{"formula": "bare, unpassivated (10-10) AlN", "case": "surface Al atom (bonded to 3 N, and to O of the adsorbate; level with the adsorbate-free surface's top heavy atom) beside intact adsorbed N2O, coverage 1.08 per nm²", "xc": "r2SCAN+rVV10", "shortest bond length Al-N [Å]": 1.86, "longest bond length Al-N [Å]": 1.90, "bond length Al-O (to the adsorbate) [Å]": 1.80}